* monoclinic VTiO₄ [P2₁/m], ε_biax = -1.5% in the (100) plane: PBE+U highest spin moment of any atom 1.004 μB